DFT results

Q: What does transition-state theory on r2SCAN+rVV10 give for a single Cu adatom on Al(111) under 3% of biaxial compression (remark: not checked against measurements; only a scale, as the barrier is under 3 kT)?
A: The per-path rate constant for hopping in the lowest-barrier direction at 25 °C is 4.1e+11 s⁻¹, the per-path rate constant for hopping in the lowest-barrier direction at 100 °C is 5.8e+11 s⁻¹, the per-path rate constant for hopping in the lowest-barrier direction at 250 °C is 8.5e+11 s⁻¹ and the per-path rate constant for hopping in the lowest-barrier direction at 400 °C is 1.1e+12 s⁻¹.

Task: estimate the HSE06 result for La on Hf's site next to Ti on Hf's site in HfZrO4 (space group Pc) (an ordered alloy, in its lowest form at each charge) (remark: the pair may not be bound; the supercell may bias an open shell's anisotropy; not checked against measurements).
Answer: shift of the defect formation energy on -1.5% hydrostatic volume change, q = -3, Fermi level pinned at the valence band maximum 375 meV, shift of the defect formation energy on +1.5% hydrostatic volume change, q = -3, Fermi level pinned at the valence band maximum -356 meV, strain-induced shift in formation energy under -2% in-plane biaxial strain on (001), q = -3, E_F = E_VBM 385 meV, ΔE_f (q = -3, E_F = E_VBM) at -1% strain under uniaxial stress along [100] 7 meV and ΔE_f (q = -3, E_F = E_VBM) at +1% strain under uniaxial stress along [100] -10 meV

Q: What does r2SCAN+rVV10 give for CdCl2 on HfSe2 in antiparallel AbC CbA stacking (stacking listed bottom to top, anions in uppercase, layers strained to a common in-plane lattice constant) (remark: not checked against measurements)?
A: The total energy relative to the AbC AcB stacking is 64.76 meV per unit cell, the d_int (distance between the layers' facing atomic planes) is 3.718 angstrom and the electrostatic potential difference (vacuum above minus vacuum below) is 61.8 mV.

Task: estimate the HSE06 result for lanthanum on the zirconium site (La_Zr) in monoclinic ZrO2 (space group P21/c, #14) (charge +2, spin 3/2, about C1 symmetry, nucleus: O with 3 Zr at 2.09 to 2.27 Å and 1 O at 2.31 Å, 8.04 Å from the atom with the most spin) (remark: a lower, rearranged state exists).
Answer: ¹⁷O principal hyperfine coupling constant (smallest in magnitude) 3.84 MHz, oxygen-17 hyperfine interaction tensor eigenvalue with the middle absolute value 4.33 MHz, principal component of A(¹⁷O) with the largest absolute value -63.2 MHz and core correction A_1c to the ¹⁷O Fermi-contact hyperfine coupling 19.4 MHz

Task: estimate the rev-vdW-DF2 result for the band of the bend of OH bonded to two Al and Ti (mixed with the bend of OH bonded to two Al; the 3rd highest in wavenumber of 4 such; one mode per cell) at the reacting site after the step O-SiMe3* + TiCl4 → O-TiCl3* + SiMe3Cl (earlier: SiMe3(NMe2) binds at O-H and loses NMe2 as HNMe2) on α-Al2O3(0001) (hydroxylated, bridging OH: 15.3 nm⁻²) (A_cell = 1.4 nm²) (remark: not checked against measurements; the product may have lower forms).
Answer: infrared intensity per cell for polarization perpendicular to the surface 98 km/mol

Q: What does rev-vdW-DF2 give for the reaction TiF4* → TiF3* + F* on Si-terminated C54-TiSi2(111) precovered with 10.3 Cl per nm² (1.36 nm² cell) (remark: this method missed its lab check on clean surfaces' barriers; the surface itself rearranges; the layer rearranges into a lower form than its reference; counts from the reactant's rearranged layer; the top may be too high, as its layer is in a higher form than the reactant's; may include a further rebuilding of the surface; a lower path, on which other bonds change too, may exist; only an estimate, as no saddle converged)?
A: The energy barrier for the surface reaction from the adsorbed initial state is 2.48 eV.

Q: What does r2SCAN+rVV10 give for a ferroelectric Pca2_1 Hf0.5Zr0.5O2(001) film sandwiched between Ti-terminated TiN(111) electrodes under short-circuit conditions (8 cation planes thick, ordered alloy, rock-salt TiN strained to fit the film, single domain, polarization counted from cubic fluorite, with Sn in place of all the outermost cations at its top interface, polarized toward the top interface, at the interface that the polarization points away from) (remark: not checked against measurements; an interface reacted)?
A: The out-of-plane separation Δz between the film's outermost cations and the electrode's terminating plane is 2.80 angstrom, the buckling Δz of the first electrode plane is 0.16 angstrom, the Q_Bader/A of the electrode's nearer half is 6.20 e/nm², the average net charge on the film's outermost oxygen atoms from Bader analysis is -1.40 e and the max. height of film O above the film's terminating cation layer is 1.70 angstrom.

Task: estimate the DD-r2SCAN result for B on Si's site next to a vacancy of Si in zinc-blende SiGe (space group F-43m) (an ordered alloy, net spin 2 μB at charge -1 and 1 μB at charge -2) (remark: the spin is unsure; the pair isn't bound at some charges; from an extrapolated curve; such barriers missed their lab check, and real ones can be far lower).
Answer: classical electron-capture energy barrier from the crossing of the configuration-coordinate curves, initial charge -1 0.09 eV

Q: What does rev-vdW-DF2 give for an ordered monolayer of the amine C8H19N (R-NH2 → RNH2*, R = octyl) on bare tetragonal SrTiO3(001), SrO-ended (remark: not checked against measurements; a small difference, which magnifies errors)?
A: The energy change per molecule added on taking the packing density from 3.30 to 4.95 per nm² (negative if energy is released) is -1.4 eV.

Task: estimate the PBEsol on r2SCAN geometries result for vanadium diffusing by the vacancy mechanism in Mo2C (space group Pbcn, #60) (Mo-site substitution plus Mo vacancy, a < c < b cell convention) (remark: the same calculation in r2SCAN missed its lab check; a structure wasn't relaxed in its final electronic state).
Answer: diffusion activation energy at constant vacancy concentration 2.67 eV

Q: What does RPBE on rescaled r2SCAN geometries give for a free-standing 1.17 nm thick (111) film of HfN (space group Fm-3m) (9 atomic layers, both faces Hf-terminated) (remark: functionals differ widely on its moments)?
A: The DOS at E_F is 0.554 states/(eV atom).

Q: What does rev-vdW-DF2 give for SiClF3 adsorbed on the F-precovered (9.6 nm⁻²), Si-terminated (112) surface of tetragonal WSi2 (lateral cell area: 1.24 nm²) (remark: the surface itself rearranges; may include a further rebuilding of the surface)?
A: The q_ads (Bader) is 0.00 e, the adsorption-induced work function shift Δφ is -0.13 eV and the upper end of the adsorbate's harmonic vibrational spectrum is 971 cm-1.